Simulation summary

| crystal | symmetry | method | formation enthalpy [eV atom⁻¹] |
|---|---|---|---|
| Cu4PtLu | F-43m, no. 216 | DFT-PBEsol | -0.43 |